Computed values

crystal, symmetry, system, theory, remark, result
amorphous In-Ga-Zn oxide (In:Ga:Zn = 2:1:2), -, "Zn atom (bonded to 4 O; 3.54 Å from the defect) at an O vacancy holding one H (charge +1; as H on metal; the missing O was bonded to 3 In; nearest metals In at 2.1 Å, In at 2.1 Å, In at 2.6 Å, In at 3.3 Å and Zn at 3.5 Å)", r²SCAN, "not checked against measurements; a learned potential made the glass; without the cell's charged background, about 0.2 eV higher per unit of positive charge; with the core hole its sign may differ", initial-state zinc 1s core-electron binding energy minus its mean value in the film without defects 0.12 eV; initial-state Zn 1s core-level binding energy shift relative to the same atom in the defect-free structure 0.03 eV
β-Ga2O3, "C2/m, #12", "Se dopant on an O site, ground-state configuration in each charge state", HSE06, not checked against measurements, "P_min (q = 0), lowest principal value of the elastic dipole tensor Pij (P > 0 for expansion) 14.2 eV; intermediate principal elastic dipole component, charge 0 (sign convention: positive = expansive) 16.4 eV; P1 in the 0 charge state (elastic dipole principal values ordered P1 ≥ P2 ≥ P3, positive for dilatation of the crystal) 23.0 eV"
ordered Hf0.5Zr0.5O2, "Pc, #7", "W dopant on a Hf site, spin-polarized, total moment 2 μB at charge state 0 and 3 μB at charge state -1", HSE06, such energies were too low in their lab check, vertical electron photoionization energy of the defect in charge state -1 2.27 eV
"Nb-substituted InGaZnO4 (R3m, 25% of the Zn sublattice, 3.1×10²¹ cm⁻³)", -, "non-SOC calculation, crystal with distinct Ga and Zn layers, ordered array of charge-neutral dopants, undoped lattice constants from r2SCAN", LAK on r2SCAN geometries, the same calculation in HSE06 missed its lab check, Moss–Burstein shift from rigid-band filling of the pure host to the same electron concentration 1.960 eV; optical mass for the same number of electrons added to the frozen bands of the undoped host 0.646 m₀; unscreened plasmon energy of the undoped host at matched electron density in the rigid-band approximation (RBA) 2.56 eV
interstitial hydrogen in amorphous indium gallium zinc oxide (In:Ga:Zn = 1:3:6), -, realization no. 4 of the 154-atom cell, HISS, a learned potential made the glass; not checked against measurements, Ec − E(+1/-1) between the ground-state sites of the two charge states (q = -1: hydride only) 0.21 eV; EC − ε(+1/-1) with each charge state at its lowest-energy site 0.47 eV
elementary step CF3C(O)O* + * → CF2C(O)O* + F* on Rh(211), -, -, optB88-vdW//rev-vdW-DF2, the same calculation in rev-vdW-DF2 missed its lab check, "ETS − EIS, with the adsorbed reactant as initial state 1.25 eV"
C14 Laves phase Re2Lu, -, structure optimized with r2SCAN, LAK + Boltzmann transport with a constant relaxation time, the same calculation in r2SCAN missed its lab check on Hall coefficients for a constant mean free path; the mean Hall coefficient's sign depends on the scattering that is assumed, "ordinary Hall effect (OHE) coefficient in a weak a-axis magnetic field at 295 K (negative for electrons) -0.621 ×10⁻¹⁰ m³/C; ordinary part of the weak-field Hall coefficient at 295 K for H//c (RH < 0 if electron-like) 5.80 ×10⁻¹⁰ m³/C; low-field ordinary Hall constant at 295 K, averaged over field directions (positive if hole-like) 1.52 ×10⁻¹⁰ m³/C"
gaseous Mo(cod)(CO)4, -, "cod: 1,5-cyclooctadiene", ωB97M-V//PBE0-D3(BJ), -, multiplicity of the most stable spin state 1